According to PBEsol, HfTiNbWN4 (P2/m) has a mean bond length between the W site and its 6 nearest neighbours of 2.209 angstrom. At the rVV10 level, WPtSe$_{4}$ (tungsten platinum selenide) (P2/m) shows a mean bond length between the W site and its 6 nearest neighbours of 2.582 angstrom. According to PBEsol, WGeSi$_{2}$O$_{8}$ (C2/m) has a mean bond length between the W site and its 6 nearest neighbours of 1.972 angstrom. According to PBE, HfWO$_{4}$ (hafnium tungsten oxide) (C2/m) has a mean bond length between the W site and its 6 nearest neighbours of 2.061 angstrom. According to PBEsol, TaWCN (Cm) has a mean bond length between the W site and its 6 nearest neighbours of 2.203 angstrom. At the PBEsol level, ZrW3N4 (C2/m) shows a mean bond length between the W site and its 6 nearest neighbours of 2.208 angstrom. According to PBE, Li$_{2}$WO$_{3}$ (lithium tungsten oxide) (C2/c) has a mean bond length between the W site and its 6 nearest neighbours of 2.073 angstrom. At the PBE+D3(BJ) level, ReWS$_{2}$Te$_{2}$ (Pm) shows a mean bond length between the W site and its 6 nearest neighbours of 2.566 angstrom. According to PBE+D3(BJ), W2S3Se (Cm) has a mean bond length between the W site and its 6 nearest neighbours of 2.440 angstrom. At the rev-vdW-DF2 level, HfWS$_{4}$ (hafnium tungsten sulfide) (C2/m) shows a mean bond length between the W site and its 6 nearest neighbours of 2.449 angstrom. According to PBE, W2GeSiO8 (C2/m) has a mean bond length between the W site and its 6 nearest neighbours of 2.041 angstrom. At the PBEsol level, Zr4W3N7 (C2/m) shows a mean bond length between the W site and its 6 nearest neighbours of 2.244 angstrom. At the r2SCAN level, WHf$_{2}$GeO$_{8}$ (P2) shows a mean bond length between the W site and its 6 nearest neighbours of 1.944 angstrom. At the rev-vdW-DF2 level, AgWP2Se6 (C2) shows a mean bond length between the W site and its 6 nearest neighbours of 2.555 angstrom. According to PBEsol, W$_{3}$VO$_{8}$ (tungsten vanadium oxide) (C2/m) has a mean bond length between the W site and its 6 nearest neighbours of 1.998 angstrom.